DFT results

formula	system	functional	remark	ΔG$_{rxn}$ at 25 °C [kJ/mol]
aq. reaction producing SiH$_3$(CH$_3$) + SiF(OH)$_2$(ONH$_2$) from NH$_2$OH + SiF(OH)$_2$(CH$_2$SiH$_3$)	undissociated solutes at 1 mol L⁻¹ in pure water, no explicit solvent molecules	PBE0-D3(BJ)/SMD//B3LYP-D4	checked against only a few measurements	-68.3
the aqueous reaction Si(OH)3(OC(O)(CH3)) + HF → CH3COOH + SiF(OH)3	undissociated molecules at 1 mol/L in pure water, no explicit solvent	r2SCAN-D4/SMD//B3LYP-D4	checked against only a few measurements; the continuum hydrates HF too weakly	-60.9
the aqueous reaction H3PO4 + Sc(OH)2(NHScF2(H2O))(H2O) → ScF2(OP(O)(OH)2)(H2O) + Sc(OH)2(NH2)(H2O)	undissociated molecules at 1 mol/L in pure water, no explicit solvent	PBE0-D3(BJ)/SMD//B3LYP-D4	checked against only a few measurements	-90.4
transformation of Si(NH$_2$)$_3$(OSi(OH)$_3$) into Si(OH)(NH$_2$)$_3$ and SiF(OH)$_3$ by reaction with HF under aqueous conditions	undissociated solutes at 1 mol L⁻¹ in pure water, no explicit solvent molecules	PBE0-D3(BJ)/SMD//B3LYP-D4	checked against only a few measurements; the continuum hydrates HF too weakly	-23.2